DFT results

Formula	Space group	Method	Mean imaginary part of the interband dielectric function from 800 to 2500 nm
Sc10Si3Sb3	P-62m	r2SCAN meta-GGA	23
ZrZn2Sn	P4/mmm	r2SCAN meta-GGA	14
Mg4Rh2GeSi	P-6m2	r2SCAN meta-GGA	17
RuIr3Ga4	Pmmm	r2SCAN meta-GGA	15
Sc6FeGa2	P-62m	r2SCAN meta-GGA	35
LaMgZn2	Fm-3m	r2SCAN meta-GGA	20
Zr8Al	I4/mmm	r2SCAN meta-GGA	60
Ti3AlC	Cmcm	r2SCAN meta-GGA	20
SrRh4B	P6/mmm	r2SCAN meta-GGA	46
Rh2PtGe4	C2/m	r2SCAN meta-GGA	25
Ni5Si3	P6_3/mcm	r2SCAN meta-GGA	24
ZrVAl6	P4/mmm	r2SCAN meta-GGA	24